Simulation summary

trigonal hafnium zirconium bismuth arsenide (Hf<sub>3</sub>ZrBi<sub>2</sub>As<sub>2</sub>) [P3m1], (11-20) slab, 9.8 Å film / HSE / workfunction: 4.03 eV
tetragonal LaYBi intermetallic [P4/nmm], (100) slab, 6.9 Å film / r2SCAN+SOC / workfunction: 3.12 eV
Fe3Pt, (100) film, about 7 Å thick / r²SCAN / workfunction: 4.61 eV
tetragonal NiAu<sub>4</sub> intermetallic [I4/m], (100) slab, 9.5 Å film / GGA-PBEsol / workfunction: 5.13 eV
orthorhombic molybdenum phosphide (MoP<sub>2</sub>) [Cmc2<sub>1</sub>], (100) slab, 9.4 Å film / r²SCAN / workfunction: 4.30 eV
Ir8Cu [I4/mmm], (100) surface, 12.1 Å film / HSE / workfunction: 4.69 eV
orthorhombic La<sub>3</sub>Zn<sub>2</sub>Sn<sub>2</sub> intermetallic [Immm], (010) slab, 9.0 Å film / WC / workfunction: 2.08 eV
tetragonal Ti<sub>4</sub>FeRh intermetallic [P4/mmm], (110) slab, 6.4 Å film / HSE / workfunction: 4.14 eV
Ru5Pt4 [I4/mmm], (001) surface, 5.7 Å film / HSE / workfunction: 5.08 eV
RuRh3 [I4/mmm], (100) surface, 5.7 Å film / r2SCAN+rVV10 / workfunction: 4.95 eV
MgCoGa<sub>2</sub> intermetallic, (010) slab, about 7 Å thick (on the ordered crystal's own axes) / LDA / workfunction: 4.46 eV
tetragonal MgSc<sub>5</sub>Ir<sub>4</sub> intermetallic [P4/mmm], (110) slab, 8.9 Å film / GGA-PBEsol / workfunction: 3.96 eV
HfV2SnS8 [Pm], sheet, 2 layers / r2SCAN+D3(BJ) / workfunction: 6.32 eV
tetragonal Co<sub>4</sub>Pt<sub>5</sub>Zn intermetallic [P4/mmm], (110) slab, 5.7 Å film / GGA-PBEsol / workfunction: 5.18 eV
tetragonal CuGeP<sub>2</sub>(110) surface [I-42d], 3.7 Å film / optB88-vdW / workfunction: 5.41 eV
Ti2Se [C2/m], (100) surface, 6.9 Å film / r²SCAN / workfunction: 4.05 eV
Y<sub>2</sub>Ni<sub>2</sub>Sn intermetallic, (100) slab, about 7 Å thick (on the ordered crystal's own axes), with Cu for the outermost Ni / r²SCAN (remark: doubtful) / workfunction: 3.12 eV
tetragonal ScRhPtSn intermetallic [I-4m2], (100) slab, 8.4 Å film / r2SCAN+D3(BJ) / workfunction: 4.05 eV
SnAu [Pm-3m], (110) surface, 12.3 Å film / HSE / workfunction: 4.33 eV
Hf<sub>2</sub>Au<sub>3</sub>Cu intermetallic, (110) slab, about 7 Å thick, with Ag for the outermost Au / HSE / workfunction: 4.54 eV
barium molybdenum telluride (BaMo<sub>3</sub>Te<sub>3</sub>), (0001) slab, about 11 Å thick, with Tl for the outermost Ba / r²SCAN / workfunction: 3.65 eV
orthorhombic YB<sub>2</sub>C(100) surface [Pbam], 10.0 Å film / HSE12s / workfunction: 3.00 eV
Mg6AuBi2 [P-62m], (10-10) surface, 6.6 Å film / GGA-PBEsol (remark: doubtful) / workfunction: 3.92 eV
ScTiNi [Pnma], (001) surface, 7.3 Å film / r²SCAN / workfunction: 2.88 eV
Pd<sub>2</sub>Ni intermetallic, (001) slab, about 12 Å thick ({110} on the underlying cubic axes), with Pt for the outermost Pd / LDA / workfunction: 5.42 eV
tetragonal Ti<sub>2</sub>MoNi intermetallic [P4/mmm], (110) slab, 4.4 Å film / optB88-vdW / workfunction: 3.94 eV
rhombohedral La<sub>2</sub>Zr<sub>3</sub>Zn<sub>2</sub> intermetallic [R3m], (11-20) slab, 12.7 Å film / vdW-DF-cx / workfunction: 2.63 eV
orthorhombic Au<sub>2</sub>Ag intermetallic [Pnma], (100) slab, 11.6 Å film / GGA-PBEsol (remark: doubtful: the k-mesh, or the interpolation on it, may be too coarse) / workfunction: 4.77 eV
orthorhombic NbW<sub>3</sub>Mo<sub>2</sub> intermetallic [Imma], (110) slab, 6.1 Å film / r2SCAN+SOC / workfunction: 3.95 eV
niobium tin sulfide (NbSn<sub>2</sub>S<sub>6</sub>), 2D form / HSE / workfunction: 6.12 eV
orthorhombic Co<sub>5</sub>PdNi<sub>6</sub> intermetallic [Cmmm], (010) slab, 15.7 Å film / HSE / workfunction: 4.43 eV
monoclinic ZrTi<sub>4</sub>Mn intermetallic [C2/m], (010) slab, 8.9 Å film / LDA / workfunction: 4.15 eV